Computed values

HISS gives a regular As-As bond with added H and OH near the interface of Al2O3 on As-terminated In0.5Ga0.5As(001) (distance from interface 1 1.2 Å, within In₀.₅Ga₀.₅As, upper (001) face ending in As and adjoining Al₂O₃) (remark: one site in one model; one charge is only metastable; a lower structure may be missing; includes a wider rearrangement of the stack; the same calculation in HSE06 missed its lab check) an E_t − E_v (0/-1), In₀.₅Ga₀.₅As of 2.49 eV and an E_t − E_v (0/-2), In₀.₅Ga₀.₅As of 1.43 eV.